Simulation summary

formula, space group, case, theory, formation enthalpy [eV/atom], observed
CuBe2Al, Fm-3m, -, DFT-r2SCAN, 0.10, -
monoclinic C4 Mo1 Zr3, No. 12, -, DFT-r2SCAN, -0.73, -
zincblende calcium telluride, -, NM calculation, r²SCAN+rVV10, -1.60, "CaTe (NaCl type, Fm-3m): formation enthalpy = -65 kcal/mol (298 K)"
orthorhombic F3 Rb1 Sn1, No. 62, -, r²SCAN+rVV10, -2.73, -
TlSbO3, R-3, -, DFT-r2SCAN, -1.40, -
CsZn4SnSb2, P4/mmm, -, DFT-r2SCAN, -0.19, -
hexagonal Au1 Sb1 Sr1, No. 187, -, DFT-PBE, -0.86, -
Li3CuS2, Ibam, -, r²SCAN+rVV10, -1.17, -
monoclinic V6C5, C2/m, -, DFT-r2SCAN, -0.66, -
hexagonal Ba1 Mo3 Se3, No. 176, -, r²SCAN+rVV10, -0.98, -
hexagonal N1 Zr3, No. 182, -, DFT-r2SCAN, -1.04, -
hexagonal BCl3 (trichloroborane), No. 176, -, r²SCAN+rVV10, -1.17, -